First-principles data

At the PBEsol on rescaled r2SCAN geometries level, decohesion at a (100) layer of silicon atoms substituting for molybdenum in Mo (molybdenum) [Im3̄m, #229] (2.52 Si per nm² or 1 per 4 primitive cells of the plane, neutral cell, cut between atomic planes 1.58 Å apart) (remark: the same calculation in r2SCAN missed its lab check; may be of another magnetic state) shows a change in the relaxed work of separation per Si atom (its segregation energy from the crystal to the new surface, negative if it embrittles) of -1.27 eV and a relative change in the relaxed work of separation (from the pure crystal's) of -7.3 %.